LiSbCl2I2 (P3m1), at 3 GPa by PBE+D3(BJ) → density of states within about 0.2 eV of the Fermi level 0.583 states/eV per atom
Zn4SnSeTe4 (Cm) by PBEsol → mean distance from the Zn site to its 6 nearest neighbours 2.974 Å
Sn2GeSi (Pmm2) by PET-OMAD-S (machine-learned potential) → volume 27.6 Å³ per atom
Au4PbGeP4 (Amm2) by PET-OMat-S (machine-learned potential) → volume 20.9 Å³ per atom
defect chalcopyrite Ga2ZnS4, +1% uniaxial strain along [100], other dimensions held by PBEsol → mean electron mass 0.22 electron masses
cristobalite-type BPO4, +2.25% biaxial strain in the (001) plane by MACE-MPA-0+D3(BJ) (machine-learned potential) (remark: without LO-TO splitting) → top optical phonon 1089 cm⁻¹
GeSb2Te4, 2D form, +1.5% biaxial strain in its plane by MS2 (remark: doubtful) → electron affinity 4.38 eV
WTe2, 2D form by HSE06@PBE → ionization potential 4.80 eV